DFT results

Within r²SCAN+U, FeOF (Pmn21) (at 600 K) is found to have a cubic forces at classical thermal displacements percent of harmonic of 23, a four phonon percent of heat carrying phonons scattering of 15 and a tunnelling percent of conductivity of 14.

K4UO2(PO4)2 (P42/nmc) was studied in DFT-r2SCAN, where its electronic permittivity equals 2.67, its ionic permittivity equals 5.16, its refractive index equals 1.63, its birefringence equals 0.065, its reflectance below the gap equals 0.058 and its electronic polarisability equals 24.1 Å³ per formula unit.

3R-CuGaO₂ was studied in DFT-r2SCAN, where its Frohlich coupling (hole) equals 1.7 and its Frohlich coupling (electron) equals 0.75.

Experimentally, Re (P63/mmc) has a thermal conductivity of 48.1 W/(m K) (hcp, 293 K). Within DFT-r2SCAN, hcp Re (at 300 K) (remark: metallic, and in good metals electrons carry most of the heat; the lattice part leaves out scattering by electrons, so may be too high) is found to have an electronic thermal conductivity by Wiedemann Franz at 300 K of 49 W/(m K), a lattice thermal conductivity of 55 W/(m K), an isotopically pure lattice thermal conductivity of 57 W/(m K), a lattice thermal conductivity in 100 nm grains of 30 W/(m K), a lattice thermal diffusivity of 20 mm²/s, an isochoric heat capacity of 2.71 MJ/(m³ K) and a heat capacity weighted anharmonic linewidth percent of frequency of 0.30.

Within DFT-r2SCAN, Sr₄Al₆MoO₁₆ (I4̄m2) is found to have a nearest neighbours (Al–O) of 1.73 Å, a nearest neighbours (Mo–O) of 1.77 Å and a nearest neighbours (Sr–O) of 2.60 Å.

Within HSE06 + spin-orbit coupling, n-type conduction in HgGeSe (C2/m) is found to have a Seebeck coefficient at 600 K (doping 1e+18 per cm³) of -29 μV/K, a Seebeck coefficient at 600 K (doping 1e+19 per cm³) of -30 μV/K, a Seebeck coefficient at 600 K (doping 1e+20 per cm³) of -32 μV/K and a Seebeck coefficient at 600 K (doping 1e+21 per cm³) of -34 μV/K.

Within r²SCAN + spin-orbit coupling, n-type conduction in KGaH₂ (Cmcm) is found to have a highest power factor over relaxation time (with a coefficient of at least 100 microvolt per K, 300 K) of 4.8 ×10¹⁰ W/(m K² s), a highest power factor over relaxation time (with a coefficient of at least 100 microvolt per K, 600 K) of 15 ×10¹⁰ W/(m K² s) and a highest power factor over relaxation time (with a coefficient of at least 100 microvolt per K, 900 K) of 33 ×10¹⁰ W/(m K² s).

Within DFT-r2SCAN, NiPtSi₂ (P2₁/m) (at 600 K) (remark: metallic, and in good metals electrons carry most of the heat; by r2SCAN, their part is 34 W/(m K) at 300 K; the lattice part leaves out scattering by electrons, so may be too high) is found to have a lattice thermal conductivity (a) of 2.2 W/(m K), a lattice thermal conductivity (b) of 2.8 W/(m K) and a lattice thermal conductivity (c) of 3.1 W/(m K).